Task: estimate the PBE+D3 result for InGa3Al4P6As2 (space group No. 6) (remark: doubtful: it includes the strain energy of another functional's geometry).
Answer: E_mix (ref. Ga2Al2P3As and In2Al2P3As, both Pm) -2.584 meV/atom